Computed values

Ni3Si2 (space group R-3m, rhombohedral) was studied in DFT (LDA), where its density of states within about 0.2 eV of the Fermi level equals 0.531 states/eV per atom. NbSiAs (space group P4/nmm, tetragonal) (lattice parameters set to NbSiSb values) was studied in BLYP, where its density of states within about 0.2 eV of the Fermi level equals 0.310 states/eV per atom.